{"compound": "Zr3Ta/ZrO2", "method": "r²SCAN", "remark": "a learned potential made the glass", "vacuum WF of the gate electrode with the dielectric removed [eV]": 3.483, "rigid work of separation [J m⁻²]": 4.166}
{"compound": "Ba (110) on ThO2 (111)", "method": "r2SCAN+rVV10 with HSE06 band edges", "n-type Schottky barrier height [eV]": 1.05}
{"compound": "NdCd (100) grown on Y2BiO2 (001)", "method": "r2SCAN+rVV10", "ideal work of separation [J m⁻²]": 2.97, "shortest nearest-neighbour distance across the interface [Å]": 3.26, "contact potential across the interface [eV]": -2.38}
{"compound": "BiOBr (001)/SrCN2 (11-20) interface", "method": "r2SCAN+rVV10 with HSE06 band edges", "hole barrier from BiOBr into SrCN2 [eV]": -2.67}
{"compound": "VB2 on top of 3C-SiC (110)", "method": "r²SCAN", "specific interfacial energy [J m⁻²]": 2.65}
{"compound": "HfGe on Si(110)", "method": "r²SCAN", "specific interfacial energy [J m⁻²]": 0.49}
{"compound": "Pm-3m TiRu(100) on I4/mmm PbF4(001)", "method": "r2SCAN+rVV10", "remark": "this method failed a lab check: work of separation", "ideal work of separation [J m⁻²]": 7.85}
{"compound": "ZrSiO4 (110) grown on NaF (100)", "method": "r2SCAN+rVV10", "ideal work of separation [J m⁻²]": 0.56, "shortest nearest-neighbour distance across the interface [Å]": 2.01, "interface dipole [eV]": 1.96}
{"compound": "Cu2SnTe3 (101) grown on Sb2TeSe2 (0001)", "method": "r2SCAN+rVV10", "shortest nearest-neighbour distance across the interface [Å]": 3.19}
{"compound": "amorphous Sm0.7B0.3O1.5 on Si", "method": "r2SCAN with hybrid band edges", "remark": "a learned potential made the glass; this method failed its lab check; 4f levels left out", "electron injection barrier [eV]": 2.114, "hole injection barrier [eV]": 2.889}
{"compound": "TiN (001) on LiTaO3 (10−10)", "method": "r2SCAN+rVV10", "remark": "this method failed a lab check: a work of adhesion's change between two substrates", "ideal work of separation [J m⁻²]": 1.16, "adhesion work (no more than twice the surface energy of the metal) [J m⁻²]": 1.16, "Young–Dupré contact angle [°]": 110}
{"compound": "Y2Zr2O7 in contact with GaN", "method": "r2SCAN with hybrid band edges", "remark": "a learned potential made the glass", "hole injection barrier [eV]": 1.178}